Calculated properties

We ran r²SCAN+rVV10 on the band of the Si-O stretch of OH bonded to Si (the higher in wavenumber of 2 such; 3 modes per cell) at the reacting site before the step O-H* + HfCl4 → O-HfCl3* + HCl on α-quartz SiO2(10-10) with a vicinal silanol density of 7.6 nm⁻² (simulation cell of 1.3 nm²) (remark: such values missed their lab check in r2SCAN+rVV10) and found that its min. harmonic freq. in the band is 956 cm^-1 and its upper end of the band's harmonic frequency range is 977 cm^-1.